## double perovskite Ca2CoTeO6, neutral V(O) center (site 3 of 3), supercell of 40 atoms
r²SCAN+rVV10 results
remark: doubtful: the cell isn't fully relaxed
net spin moment of the cell: 12 μB
largest spin moment on one atom: 2.628 μB